First-principles data

- triclinic C10H6Br2AgI4N2 in P-1: MVS (remark: doubtful: the average over energy may be far from the value at the Fermi level itself, and can even change the other way) DOS near EF (about ±0.4 eV) 0.113 states/eV per atom